Q: What does r2SCAN+rVV10 give for chalcopyrite zinc tin arsenide(110) surface (space group I-42d, #122)?
A: The χ (semilocal DFT) is 4.52 eV and the E_vac − E_VBM (semilocal DFT) is 5.03 eV.

Q: What does r2SCAN+rVV10 give for the (100) surface of tetragonal CuGaI4 (copper gallium iodide) (space group I-4, #82)?
A: The χ (semilocal DFT) is 3.95 eV and the E_vac − E_VBM (semilocal DFT) is 5.85 eV.

Q: What does r2SCAN+rVV10 give for the (100) surface of Y(TeO3)F (space group P21/m)?
A: The χ (semilocal DFT) is 3.45 eV and the E_vac − E_VBM (semilocal DFT) is 6.91 eV.

Task: estimate the r2SCAN+rVV10 result for the (100) surface of monoclinic NbOBr2 (niobium oxide dibromide) (space group C2, #5).
Answer: χ (semilocal DFT) 4.86 eV and E_vac − E_VBM (semilocal DFT) 5.95 eV